Simulation summary

crystal & symmetry & system & functional & remark & result \\
\hline
Lu$_4$Pt$_4$AlGa & C2/m & - & MS-B86bl & - & average DOS within approximately ±0.4 eV of the Fermi level 0.591 states/eV per atom \\
ordered SiS$_{0.5}$Te$_{1.5}$ & Cm & - & r²SCAN & - & harmonic average of the effective mass of holes over crystal directions 1.371 mₑ \\
CaRu$_2$Ga$_3$ & P6/mmm & - & GGA-PBEsol & without LO-TO splitting & highest-frequency Γ mode without LO–TO splitting 275 1/cm \\
Mo$_6$B$_3$C & Amm2 & -1.5% (001) biaxial strain & HSE06 & - & computed E$_{gap}$ 0.0 eV \\
SrMg$_2$PtSn & Fmm2 & - & r²SCAN & - & cell volume per atom 25 Å^3/atom \\
hexagonal La3CuSnSe7 & P63 & -4.5% [11-20] uniaxial strain & HSE06 & - & computed E$_{gap}$ 2.0 eV \\
KSc2NbO6 & C2/m & on the lattice of KY2NbO6 & r²SCAN & - & computed E$_{gap}$ 3.5 eV \\
Mg$_2$Se$_3$O & P2$_1$ & lattice parameters set to Mg$_2$S$_3$O values & r²SCAN & - & min. optical phonon freq. at Γ (imag. as negative) 58.99 1/cm; ⟨ε$_∞$⟩ 7.753; orientationally averaged refractive index in the long-wavelength limit 2.784 \\